DFT results

When Y₆IrSi₂ (space group P6̄2m) is calculated with DFT-r2SCAN, the bare plasma frequency ωpl is 1.94 eV, the rms band velocity at the Fermi level is 2.56 ×10⁵ m/s, the figure of merit ρ0λ is 36.1 ×10⁻¹⁶ Ω m², the minimum plasma frequency is 1.67 eV, the largest principal plasma frequency is 2.39 eV and the figure of merit ρλ along the optimal transport axis is 24.7 ×10⁻¹⁶ Ω m².